* a-Al0.38Sn0.35In0.27O1.68: r2SCAN (remark: a learned potential made the glass) static dielectric constant 12.7
* amorphous Hf91La9 oxide: r2SCAN (remark: a learned potential made the glass) static dielectric constant 20.2
* amorphous silicon yttrium boron oxynitride (Y/(Si+Y+B) = 0.28, B/(Si+Y+B) = 0.2, N/(N+O) = 0.48): r2SCAN (remark: a learned potential made the glass) static dielectric constant 9.97
* a-Hf0.3Zr0.3Ta0.28La0.12O2.08: r2SCAN (remark: a learned potential made the glass) static dielectric constant 19.5
* a-Al0.38Hf0.35Zr0.27O1.81: r2SCAN (remark: a learned potential made the glass) static dielectric constant 17.2
* amorphous Sn80In20 oxide: r2SCAN (remark: a learned potential made the glass) static dielectric constant 14.3
* amorphous In57Zn29Al14 oxide: r2SCAN (remark: a learned potential made the glass) static dielectric constant 14.8
* a-Hf0.44Zr0.38Y0.18O1.91: r2SCAN (remark: a learned potential made the glass) static dielectric constant 21.3